Computed values

Within r²SCAN, SrMgAuSi₂ (space group I4̄m2) is found to have a computed energy band gap of 0.00 eV.

MoPtS₃Te (space group P3m1) was studied in PBEsol+SOC, where its computed energy band gap equals 0.00 eV.

Sr4AgAs (space group P2/m) was studied in HSE06+D3(BJ), where its computed energy band gap equals 0.00 eV.

BaSnS₂ (space group Pm) was studied in DFT-LDA, where its computed energy band gap equals 0.75 eV. Experimentally, BaSnS2 (monoclinic, P21/c) has a band gap of 2.4 eV.

Within DFT-LDA, CsKS₂ (space group Imm2) (on the lattice of CsRbS2) is found to have a computed energy band gap of 1.61 eV.

Within GAM, LuCoH6 (space group R-3m) is found to have a computed energy band gap of 1.15 eV.

Within HSE, stannite-type CuMn₂InSe₄ (-0.75% biaxial strain in the (001) plane) is found to have a computed energy band gap of 1.91 eV.

Within B3PW91, K2NiF4-type Ca2SiO4 (space group I4/mmm) is found to have a computed energy band gap of 6.44 eV.

GaAl₃PAs₃ (space group Cm) (-1.5% biaxial strain in the (010) plane, other dimensions held) was studied in LDA+SOC, where its computed energy band gap equals 1.16 eV.

Cd4SSe3 (space group P-4m2) was studied in HSE, where its computed energy band gap equals 1.62 eV.

Sn₃GeO₈ (space group Immm) was studied in mTASK, where its computed energy band gap equals 2.72 eV.

Within HSE, BeHg3Te4 (space group P-43m) is found to have a computed energy band gap of 0.88 eV.

BaCo₂O₆ (space group P3̄1m) was studied in HSE (remark: doubtful), where its computed energy band gap equals 0.37 eV.

Within HSE, K4Na2AsP (space group P-6m2) is found to have a computed energy band gap of 0.82 eV.

Within r²SCAN, Cs2ThI6 (space group P-3m1) is found to have a computed energy band gap of 3.44 eV.

Within HSE06+D3(BJ), TaPt2SSe5 (space group P3m1) (+1.6% biaxial strain in the (0001) plane, other dimensions held) is found to have a computed energy band gap of 0.00 eV.

Within DFT-LDA, Nb₄Co₃Ir (space group I4/mmm) is found to have a computed energy band gap of 0.00 eV.

Within HSE06+D3(BJ), HfZrSnS₆ (space group R3) is found to have a computed energy band gap of 1.13 eV.

Within GGA-PBEsol, K₂NaSbO₄ (space group I4̄) is found to have a computed energy band gap of 2.64 eV.

In₃GaSe₂S₂ (space group Cm) (at 1.5 GPa) was studied in B1WC, where its computed energy band gap equals 1.91 eV.

Zr₂CoSi₂ (space group Immm) (on the lattice of Zr2PdSi2) was studied in GGA-PBEsol, where its computed energy band gap equals 0.00 eV.

half-Heusler ZrRhSb was studied in HSE, where its computed energy band gap equals 1.56 eV.

Within OFR2, Al6PAs4Sb (space group Pmm2) (on the lattice of Ga6PAs4Sb) is found to have a computed energy band gap of 1.14 eV.

Within CAM-B3LYP, CdPb₂S₃ (space group Immm) is found to have a computed energy band gap of 3.57 eV.